At the r2SCAN-D4//PBE0-D3(BJ) level, the gas-phase reaction SeHCl → SeCl + H shows a bond dissociation energy at 298 K (as an enthalpy) of 291.2 kJ mol⁻¹.